At the HSE06 level, Pd on Hf's site in monoclinic HfO2 (P21/c) (net spin 1 μB at charge -3 and 0 μB at charge -4) (remark: it has rearranged away from the named sites; a lower electronic state was found; such energies were too low in their lab check) shows a vertical photoionisation energy for electron release from charge state -4 of 2.83 eV.